{"compound": "Li3BiZn2O6", "space_group": "C2/m, no. 12", "method": "PBEsol, with the gap widened to HSE06's", "ion-clamped dielectric constant (E_g increased to the HSE06 value)": 3.9, "static relative permittivity ε_r with the bandgap opened to match HSE06": 22.9}
{"compound": "K2MgH4", "space_group": "I4/mmm, no. 139", "system": "carriers: holes", "method": "PBEsol, with the gap widened to HSE06's", "ion-clamped dielectric constant (E_g increased to the HSE06 value)": 3.0, "static relative permittivity ε_r with the bandgap opened to match HSE06": 7.7}
{"compound": "LiCoS2", "space_group": "P-3m1, no. 164", "system": "carriers: holes", "method": "PBEsol, with the gap widened to HSE06's", "ion-clamped dielectric constant (E_g increased to the HSE06 value)": 11.0, "static relative permittivity ε_r with the bandgap opened to match HSE06": 15.3}
{"compound": "Na2PtH4", "space_group": "I4/mmm, no. 139", "method": "PBEsol, with the gap widened to HSE06's", "ion-clamped dielectric constant (E_g increased to the HSE06 value)": 3.2, "static relative permittivity ε_r with the bandgap opened to match HSE06": 6.5}
{"compound": "6R-lead(II) iodide", "space_group": "R-3m, no. 166", "system": "carriers: electrons", "method": "PBEsol, with the gap widened to HSE06's", "ion-clamped dielectric constant (E_g increased to the HSE06 value)": 5.4, "static relative permittivity ε_r with the bandgap opened to match HSE06": 17.3}
{"compound": "ilmenite-type calcium tin oxide", "system": "carriers: electrons", "method": "PBEsol, with the gap widened to HSE06's", "ion-clamped dielectric constant (E_g increased to the HSE06 value)": 3.5, "static relative permittivity ε_r with the bandgap opened to match HSE06": 10.9}
{"compound": "LiRaH3", "space_group": "Pm-3m", "system": "carriers: holes", "method": "PBEsol, with the gap widened to HSE06's", "ion-clamped dielectric constant (E_g increased to the HSE06 value)": 4.4, "static relative permittivity ε_r with the bandgap opened to match HSE06": 13.6}
{"compound": "c-boron nitride", "system": "carriers: holes", "method": "PBEsol, with the gap widened to HSE06's", "ion-clamped dielectric constant (E_g increased to the HSE06 value)": 4.2, "static relative permittivity ε_r with the bandgap opened to match HSE06": 6.5}
{"compound": "LaHSe", "space_group": "P63/mmc, no. 194", "method": "PBEsol, with the gap widened to HSE06's", "ion-clamped dielectric constant (E_g increased to the HSE06 value)": 7.1, "static relative permittivity ε_r with the bandgap opened to match HSE06": 14.5}